Computed values

At the HSE level, monoclinic Al$_4$Si$_3$O$_{12}$ (space group C2/m, #12) shows a computed E$_g$^dir of 6.58 eV.
At the HSE level, rhombohedral ZrIBr (space group R3m, #160) shows a computed E$_g$^dir of 1.78 eV.
According to HSE06+D3, monoclinic LiTiO(AsO$_4$) (space group C2/c, #15) has a computed E$_g$^dir of 4.44 eV, a computed SOC-corrected band gap of 4.44 eV, a density of 3.98 g cm⁻³ and an energy relative to competing phases of 41 meV atom⁻¹.
At the HSE level, rhombohedral Sn$_2$TeBr$_2$ (space group R$\bar{3}$m, #166) shows a computed E$_g$^dir of 1.56 eV.
At the HSE level, Li2SrTiS4 (space group I-42m) shows a computed E$_g$^dir of 2.93 eV.
At the HSE level, monoclinic CuAgP$_4$ (space group P2$_1$/c, #14) shows a computed E$_g$^dir of 1.49 eV.
At the HSE level, rhombohedral Bi$_6$PoO$_{12}$ (space group R$\bar{3}$, #148) shows a computed E$_g$^dir of 2.29 eV.
According to HSE, monoclinic Na$_2$Mg$_3$F$_8$ (space group C2/m, #12) has a computed E$_g$^dir of 9.25 eV.
According to HSE06+D3, SrZnTe2 (space group I-42d) has a computed E$_g$^dir of 1.84 eV, a computed SOC-corrected band gap of 1.67 eV, a density of 5.55 g cm⁻³ and an energy relative to competing phases of 164 meV atom⁻¹.
At the HSE level, Cd2SeS (space group P-4m2) shows a computed E$_g$^dir of 1.72 eV and a computed SOC-corrected band gap of 1.63 eV.
According to HSE, RhIrS3 (space group Pca21) has a computed E$_g$^dir of 1.16 eV.
At the HSE level, Ba3AgGaTe5 (space group Pnma) shows a computed E$_g$^dir of 1.89 eV.